Task: estimate the HSE06+D3 result for C14H10 [P2_1] (at p = 1 GPa).
Answer: longest distance from H to its first shell of neighbours 1.084 Å and change in volume -7.338 %

Q: What does HSE06+D3 give for C10H18 [P2_1/c] (at p = 1 GPa)?
A: The longest distance from H to its first shell of neighbours is 1.100 Å and the change in volume is -7.318 %.

Q: What does r2SCAN+D3(BJ) give for C24H28N2O4 [C2/c] (at 1 GPa)?
A: The longest distance from H to its first shell of neighbours is 1.091 Å and the change in volume is -6.782 %.